At the GGA-PBE level, Ba2BiTaO6 [Pmm2] shows a cell parameter a of 4.079 Å, a cell length b of 8.046 Å, a unit cell dimension c of 5.571 Å, a mass per unit volume of 6.907 g cm⁻³, a mean NN distance of 2.137 Å and a distance from bismuth to the closest atom in its first coordination shell of 2.200 Å.
At the GGA-PBE level, Al1 Ga1 In2 O6 [R3] (+2.4% biaxial strain in the (0001) plane) shows a cell parameter a of 5.385 Å, a unit cell dimension c of 13.55 Å, a mass per unit volume of 6.182 g cm⁻³, a mean NN distance of 1.999 Å, a distance from gallium to the closest atom in its first coordination shell of 1.989 Å and a longest Ga–neighbour distance in the first coordination sphere of 2.167 Å.
According to GGA-PBE, La2 O6 Sc1 Ti1 [P4/mmm] has a cell parameter a of 5.679 Å, a unit cell dimension c of 4.021 Å, a mass per unit volume of 5.975 g cm⁻³, a mean NN distance of 2.151 Å, a distance from oxygen to the closest atom in its first coordination shell of 1.960 Å and a longest O–neighbour distance in the first coordination sphere of 2.056 Å.
According to GGA-PBE, Lu1 O3 Y1 [R32] (-1% biaxial strain in the (11-20) plane) has a cell parameter a of 5.715 Å, a unit cell dimension c of 14.96 Å, a mass per unit volume of 7.280 g cm⁻³, a mean NN distance of 2.213 Å, a distance from oxygen to the closest atom in its first coordination shell of 2.203 Å and a longest O–neighbour distance in the first coordination sphere of 2.367 Å.